Computed values

* C_i at the 52.2° Σ75 (3 -4 0)/(2 -11 10) asymmetric GB in NiAl (CsCl type), rank 77 among 108 sites, lowest MLIP energy first, solute density 0.81 nm⁻²: RPBE (remark: not checked against measurements; may depend on the cell's size) segregation energy from its most stable site in bulk NiAl (negative if bound) -0.34 eV